Simulation summary

| Crystal | Space group | System | Functional | Result |
|---|---|---|---|---|
| SrCaPd2Sn4 | Amm2 | - | DFT (r2SCAN) | Im ε_inter at ħω = 0.5 eV 36; Im ε_inter at ħω = 0.75 eV 29; Im ε_inter at ħω = 1 eV 16; Im ε_inter at ħω = 1.25 eV 15; Im ε_inter at ħω = 1.5 eV 15; Im ε_inter at ħω = 2 eV 16 |
| NiRuIr | Imm2, orthorhombic | Mössbauer hyperfine parameters of 193Ir | DFT (r2SCAN) | Ir isomer shift relative to Ir metal 1.01 mm/s |
| MgRhTe | F-43m, cubic | - | DFT (r2SCAN) | average QTAIM atomic volume of Mg 6.0 Å^3; average QTAIM atomic volume of Rh 24.2 Å^3; average QTAIM atomic volume of Te 29.9 Å^3 |
| BaLaInSe4 | P2_1/m, monoclinic | - | r2SCAN+rVV10 shifted to the HSE06 gap | zero-frequency electronic refractive index 2.51; optical dielectric constant 6.29; optical constant n at 589 nm 2.71; long-wavelength Δn 0.061; birefringence value (Δn) at λ = 589 nm 0.053; direct absorption onset at α = 1 μm⁻¹ 2.79 eV |